First-principles data

Task: estimate the TASK result for a near-interface O vacancy with 2 Y replacing 2 adjacent Hf, for monoclinic HfO2(001) on amorphous SiO2 (located in the monoclinic-phase HfO2, 0.2 Å off interface #1) (remark: one site in one model; one charge is only metastable; the defect moves or rebonds away from this site; involves a charge at which the stack's own anions bond to each other; the same calculation in HSE06 missed its lab check).
Answer: +2/0 transition energy with respect to the valence-band top of monoclinic HfO2 -0.05 eV

Task: estimate the G0W0@ωB97X-D3(BJ)//ωB97X-D3(BJ) result for gaseous PMe2(NEtMe) (name: (ethylmethylamino)dimethylphosphine) (remark: not checked against measurements).
Answer: negative of the energy of occupied level 16 relative to vacuum, counted from the highest, degenerate levels grouped 22.1 eV, negative of the energy of occupied level 17 relative to vacuum, counted from the highest, degenerate levels grouped 23.4 eV, negative of the energy of occupied level 18 relative to vacuum, counted from the highest, degenerate levels grouped 24.0 eV and negative of the energy of occupied level 19 relative to vacuum, counted from the highest, degenerate levels grouped 28.0 eV

Q: What does r2SCAN+rVV10 on rescaled r2SCAN geometries give for B_{i} in tetragonal RuO2 [P4_2/mnm, No. 136] (ground-state site, B–O coordination number 4, boron uptake from B2H6 with H2 evolution) (remark: not checked against measurements; run without spin, though r2SCAN would give the crystal moments)?
A: The energy of solution ΔE_sol (ZPE not included) is -1.98 eV and the solution energy with zero-point vibrational energy (ZPVE) evaluated at the r2SCAN level is -2.27 eV.

Q: What does PBEsol ΔSCF on r2SCAN+rVV10 geometries give for a C atom (bonded to H, O and 2 C) of intact adsorbed AlMe2(OiPr) on α-cristobalite-type SiO2(101) with a surface fluorine concentration of 4.9 × 10¹⁸ atoms m⁻² (0.61 nm⁻² coverage) (remark: not checked against measurements)?
A: The ΔEB(C 1s) relative to C bound to H, O and 2 C in the free Me2Al(OiPr) molecule is 1.28 eV.